Simulation summary

Within r2SCAN with spin–orbit coupling, negative charge carriers (e⁻) in orthorhombic RbCaBr$_3$ in #62 is found to have a peak thermoelectric power factor per relaxation time at 300 K for a thermopower magnitude of 100 μV/K or more of 2.3 ×10¹⁰ W/(m K² s).
cubic SiAs$_4$Se$_8$ in #216 was studied in r2SCAN with spin–orbit coupling (remark: The undoped crystal's own electrons and holes change the coefficient by 10 μV/K or more up to 10¹⁸ per cm³ at 600 K and up to 10¹⁹ at 900 K, and the second set's often at heavier doping and lower temperature too. Those values, of which some even have their sign reversed, hang on the gap, and on giving electrons and holes the same relaxation time. r2SCAN usually makes a gap too narrow. HSE06 gives these bands a gap of 0.98 eV), where its undoped Seebeck coefficient α at 600 K (scattering rate ∝ DOS) equals -545 μV/K and its undoped Seebeck coefficient α at 900 K (scattering rate ∝ DOS) equals -375 μV/K.